dissociation of adsorbed BHI₂ into adsorbed BHI and I on Mo(321) by rev-vdW-DF2 (remark: this method missed its lab check; no saddle, as the path falls straight to the products; further bonds break past the saddle) => energy of the proposed path's top above the adsorbed reactant 0.01 eV, energy of the proposed path's top relative to the gas-phase reactant -1.39 eV